Calculated properties

r2SCAN gives ZnS (P3m1) a minimum optical phonon frequency ω_min at the Γ point (imaginary modes negative) of 27.98 cm-1.